Computed values

formula; symmetry; theory; calculated band gap [eV]
cubic CrKF3; Pm-3m, No. 221; WC; 0.0